{"compound": "NiScSn", "space_group": "P-62m", "system": "at the r2SCAN equilibrium geometry", "method": "LAK", "areal ballistic conductance for transport normal to the (0001) plane [×10¹⁵ S/m²]": 0.524, "areal ballistic conductance for transport normal to the (10-10) plane [×10¹⁵ S/m²]": 0.0794, "areal ballistic conductance for transport normal to the (11-20) plane [×10¹⁵ S/m²]": 0.0770, "areal ballistic conductance for transport normal to the (10-11) plane [×10¹⁵ S/m²]": 0.456}
{"compound": "MoPt2Si3", "space_group": "Pmc21", "system": "r2SCAN structure, axes a < c < b", "method": "r2SCAN", "areal ballistic conductance for transport normal to the (001) plane [×10¹⁵ S/m²]": 0.346, "areal ballistic conductance for transport normal to the (100) plane [×10¹⁵ S/m²]": 0.318, "areal ballistic conductance for transport normal to the (010) plane [×10¹⁵ S/m²]": 0.189, "areal ballistic conductance for transport normal to the (110) plane [×10¹⁵ S/m²]": 0.304, "areal ballistic conductance for transport normal to the (101) plane [×10¹⁵ S/m²]": 0.354, "areal ballistic conductance for transport normal to the (011) plane [×10¹⁵ S/m²]": 0.306}
{"compound": "GeLuPd2", "space_group": "Pnma", "system": "structure relaxed with r2SCAN, axes chosen so that a > b > c", "method": "LAK", "areal ballistic conductance for transport normal to the (111) plane [×10¹⁵ S/m²]": 0.224}
{"compound": "PRuTi", "space_group": "P-62m", "system": "at the r2SCAN equilibrium geometry", "method": "r2SCAN", "areal ballistic conductance for transport normal to the (0001) plane [×10¹⁵ S/m²]": 0.749, "areal ballistic conductance for transport normal to the (10-10) plane [×10¹⁵ S/m²]": 0.327, "areal ballistic conductance for transport normal to the (11-20) plane [×10¹⁵ S/m²]": 0.326, "areal ballistic conductance for transport normal to the (10-11) plane [×10¹⁵ S/m²]": 0.659}
{"compound": "YRh2Si2", "space_group": "I4/mmm", "method": "r2SCAN", "remark": "not checked against measurements", "areal ballistic conductance for transport normal to the (001) plane [×10¹⁵ S/m²]": 0.586, "areal ballistic conductance for transport normal to the (100) plane [×10¹⁵ S/m²]": 0.423, "areal ballistic conductance for transport normal to the (110) plane [×10¹⁵ S/m²]": 0.412, "areal ballistic conductance for transport normal to the (101) plane [×10¹⁵ S/m²]": 0.446, "areal ballistic conductance for transport normal to the (111) plane [×10¹⁵ S/m²]": 0.435, "⟨G/A⟩ in the ballistic limit, averaged over all plane normals [×10¹⁵ S/m²]": 0.480}
{"compound": "Au5Sn", "space_group": "R32", "system": "r2SCAN structure", "method": "r2SCAN", "areal ballistic conductance for transport normal to the (0001) plane [×10¹⁵ S/m²]": 0.482, "areal ballistic conductance for transport normal to the (10-10) plane [×10¹⁵ S/m²]": 0.653, "areal ballistic conductance for transport normal to the (11-20) plane [×10¹⁵ S/m²]": 0.647, "areal ballistic conductance for transport normal to the (10-11) plane [×10¹⁵ S/m²]": 0.629}
{"compound": "W2CoB2", "space_group": "Immm", "method": "RPBE", "remark": "not checked against measurements", "areal ballistic conductance for transport normal to the (111) plane [×10¹⁵ S/m²]": 0.692, "⟨G/A⟩ in the ballistic limit, averaged over all plane normals [×10¹⁵ S/m²]": 0.674}
{"compound": "B12Zr", "space_group": "Fm-3m", "system": "at the r2SCAN equilibrium geometry", "method": "HSE06", "areal ballistic conductance for transport normal to the (001) plane [×10¹⁵ S/m²]": 0.506, "areal ballistic conductance for transport normal to the (110) plane [×10¹⁵ S/m²]": 0.578, "areal ballistic conductance for transport normal to the (111) plane [×10¹⁵ S/m²]": 0.595}
{"compound": "L12 InMg3", "space_group": "Pm-3m", "system": "at the r2SCAN equilibrium geometry", "method": "r2SCAN", "areal ballistic conductance for transport normal to the (001) plane [×10¹⁵ S/m²]": 0.764, "areal ballistic conductance for transport normal to the (110) plane [×10¹⁵ S/m²]": 0.783, "areal ballistic conductance for transport normal to the (111) plane [×10¹⁵ S/m²]": 0.778}
{"compound": "LuNiSn4", "space_group": "Cmmm", "system": "r2SCAN-relaxed structure, a < c < b", "method": "LAK", "areal ballistic conductance for transport normal to the (001) plane [×10¹⁵ S/m²]": 0.408, "areal ballistic conductance for transport normal to the (100) plane [×10¹⁵ S/m²]": 0.473, "areal ballistic conductance for transport normal to the (010) plane [×10¹⁵ S/m²]": 0.192, "areal ballistic conductance for transport normal to the (110) plane [×10¹⁵ S/m²]": 0.470, "areal ballistic conductance for transport normal to the (101) plane [×10¹⁵ S/m²]": 0.427, "areal ballistic conductance for transport normal to the (011) plane [×10¹⁵ S/m²]": 0.405}
{"compound": "In2Li3", "space_group": "R-3m", "system": "at the r2SCAN equilibrium geometry", "method": "LAK", "areal ballistic conductance for transport normal to the (0001) plane [×10¹⁵ S/m²]": 0.373, "areal ballistic conductance for transport normal to the (10-10) plane [×10¹⁵ S/m²]": 0.461, "areal ballistic conductance for transport normal to the (11-20) plane [×10¹⁵ S/m²]": 0.462, "areal ballistic conductance for transport normal to the (10-11) plane [×10¹⁵ S/m²]": 0.443}
{"compound": "antiperovskite CSnY3", "system": "at the r2SCAN equilibrium geometry", "method": "r2SCAN+SOC", "areal ballistic conductance for transport normal to the (001) plane [×10¹⁵ S/m²]": 0.353, "areal ballistic conductance for transport normal to the (110) plane [×10¹⁵ S/m²]": 0.324, "areal ballistic conductance for transport normal to the (111) plane [×10¹⁵ S/m²]": 0.319}
{"compound": "γ-HTi", "space_group": "P42/mmc", "system": "at the r2SCAN equilibrium geometry", "method": "PBEsol", "remark": "the lattice has imaginary phonons at 295 K in one or more functionals", "areal ballistic conductance for transport normal to the (001) plane [×10¹⁵ S/m²]": 0.747, "areal ballistic conductance for transport normal to the (100) plane [×10¹⁵ S/m²]": 0.393, "areal ballistic conductance for transport normal to the (110) plane [×10¹⁵ S/m²]": 0.390, "areal ballistic conductance for transport normal to the (101) plane [×10¹⁵ S/m²]": 0.552, "areal ballistic conductance for transport normal to the (111) plane [×10¹⁵ S/m²]": 0.498}
{"compound": "D024 HfPd3", "system": "at the r2SCAN equilibrium geometry", "method": "r2SCAN", "areal ballistic conductance for transport normal to the (0001) plane [×10¹⁵ S/m²]": 0.259, "areal ballistic conductance for transport normal to the (10-10) plane [×10¹⁵ S/m²]": 0.184, "areal ballistic conductance for transport normal to the (11-20) plane [×10¹⁵ S/m²]": 0.180, "areal ballistic conductance for transport normal to the (10-11) plane [×10¹⁵ S/m²]": 0.194}
{"compound": "Zr3Al2", "space_group": "P42/mnm", "system": "r2SCAN structure", "method": "LAK", "areal ballistic conductance for transport normal to the (001) plane [×10¹⁵ S/m²]": 0.560, "areal ballistic conductance for transport normal to the (100) plane [×10¹⁵ S/m²]": 0.360, "areal ballistic conductance for transport normal to the (110) plane [×10¹⁵ S/m²]": 0.344, "areal ballistic conductance for transport normal to the (101) plane [×10¹⁵ S/m²]": 0.502, "areal ballistic conductance for transport normal to the (111) plane [×10¹⁵ S/m²]": 0.463}
{"compound": "AlCV2 MAX phase", "space_group": "P63/mmc", "method": "LAK", "remark": "not checked against measurements", "areal ballistic conductance for transport normal to the (0001) plane [×10¹⁵ S/m²]": 0.328, "areal ballistic conductance for transport normal to the (10-10) plane [×10¹⁵ S/m²]": 0.761, "areal ballistic conductance for transport normal to the (11-20) plane [×10¹⁵ S/m²]": 0.761, "areal ballistic conductance for transport normal to the (10-11) plane [×10¹⁵ S/m²]": 0.752, "⟨G/A⟩ in the ballistic limit, averaged over all plane normals [×10¹⁵ S/m²]": 0.649}
{"compound": "BaPd4B", "space_group": "Pnma", "system": "r2SCAN structure, axes b < a < c", "method": "r2SCAN", "areal ballistic conductance for transport normal to the (001) plane [×10¹⁵ S/m²]": 0.157, "areal ballistic conductance for transport normal to the (100) plane [×10¹⁵ S/m²]": 0.338, "areal ballistic conductance for transport normal to the (010) plane [×10¹⁵ S/m²]": 0.232, "areal ballistic conductance for transport normal to the (110) plane [×10¹⁵ S/m²]": 0.277, "areal ballistic conductance for transport normal to the (101) plane [×10¹⁵ S/m²]": 0.308, "areal ballistic conductance for transport normal to the (011) plane [×10¹⁵ S/m²]": 0.222}
{"compound": "NiAs-type PdTe", "system": "at the r2SCAN equilibrium geometry", "method": "HSE06", "areal ballistic conductance for transport normal to the (0001) plane [×10¹⁵ S/m²]": 0.891, "areal ballistic conductance for transport normal to the (10-10) plane [×10¹⁵ S/m²]": 0.590, "areal ballistic conductance for transport normal to the (11-20) plane [×10¹⁵ S/m²]": 0.615, "areal ballistic conductance for transport normal to the (10-11) plane [×10¹⁵ S/m²]": 0.664}
{"compound": "B3CoV", "space_group": "Cmcm", "system": "r2SCAN-relaxed structure, c < a < b", "method": "HSE06", "areal ballistic conductance for transport normal to the (001) plane [×10¹⁵ S/m²]": 0.638, "areal ballistic conductance for transport normal to the (100) plane [×10¹⁵ S/m²]": 0.634, "areal ballistic conductance for transport normal to the (010) plane [×10¹⁵ S/m²]": 0.318, "areal ballistic conductance for transport normal to the (110) plane [×10¹⁵ S/m²]": 0.627, "areal ballistic conductance for transport normal to the (101) plane [×10¹⁵ S/m²]": 0.611, "areal ballistic conductance for transport normal to the (011) plane [×10¹⁵ S/m²]": 0.632}
{"compound": "LaNiZn", "space_group": "P-62m", "system": "at the r2SCAN equilibrium geometry", "method": "LAK", "areal ballistic conductance for transport normal to the (0001) plane [×10¹⁵ S/m²]": 0.606, "areal ballistic conductance for transport normal to the (10-10) plane [×10¹⁵ S/m²]": 0.398, "areal ballistic conductance for transport normal to the (11-20) plane [×10¹⁵ S/m²]": 0.399, "areal ballistic conductance for transport normal to the (10-11) plane [×10¹⁵ S/m²]": 0.584}
{"compound": "GaLu6Ni2", "space_group": "Immm", "system": "r2SCAN-relaxed structure, a < b < c", "method": "PBEsol", "areal ballistic conductance for transport normal to the (111) plane [×10¹⁵ S/m²]": 0.249}
{"compound": "CaPtSb", "space_group": "Pnma", "system": "relaxed using the r2SCAN functional, b the shortest axis and c the longest", "method": "PBEsol", "areal ballistic conductance for transport normal to the (111) plane [×10¹⁵ S/m²]": 0.435}
{"compound": "Heusler Cu2InLu", "system": "at the r2SCAN equilibrium geometry", "method": "HSE06", "areal ballistic conductance for transport normal to the (001) plane [×10¹⁵ S/m²]": 0.471, "areal ballistic conductance for transport normal to the (110) plane [×10¹⁵ S/m²]": 0.480, "areal ballistic conductance for transport normal to the (111) plane [×10¹⁵ S/m²]": 0.513}
{"compound": "LaRuSi3", "space_group": "I4mm", "system": "at the r2SCAN equilibrium geometry", "method": "HSE06", "areal ballistic conductance for transport normal to the (001) plane [×10¹⁵ S/m²]": 0.518, "areal ballistic conductance for transport normal to the (100) plane [×10¹⁵ S/m²]": 0.388, "areal ballistic conductance for transport normal to the (110) plane [×10¹⁵ S/m²]": 0.368, "areal ballistic conductance for transport normal to the (101) plane [×10¹⁵ S/m²]": 0.414, "areal ballistic conductance for transport normal to the (111) plane [×10¹⁵ S/m²]": 0.387}